DFT results

C DB backed by three Si atoms near the interface of SiO2 with the polar faces of 4H-SiC, interface model 2, 0.8 Å into the 4H-SiC from interface 2, the C face, (000-1), of 4H-SiC against SiO2, total charge 0, reaction: C• + H2 → C-H + H; RPBE (remark: one path at one site in one model; the same calculation in HSE06 missed its lab check); energy of the final state relative to the neutral dangling bond alone and H2 in the gas 1.27 eV; reaction energy from separated reactants to separated products 0.39 eV